1. ditantalum silicide (Ta2Si) (#140), relaxed using the r2SCAN functional: LAK + Boltzmann transport with a constant mean free path (remark: the same calculation in r2SCAN missed its lab check) Hall carrier concentration n_H at 295 K (from the magnitude of the mean R_H) 7.83 ×10²² cm⁻³, Hall mobility μ_H at 295 K per nanometer of mean free path 0.495 cm²/Vs
2. Fe3Al2Si4 (#63), structure optimized with r2SCAN, axes chosen so that b > c > a: LAK + Boltzmann transport with a constant mean free path (remark: the same calculation in r2SCAN missed its lab check; so anisotropic that a polycrystal's value can lie far from the mean; numerically unsure, as it hardly conducts in one direction) Hall carrier concentration n_H at 295 K (from the magnitude of the mean R_H) 0.215 ×10²² cm⁻³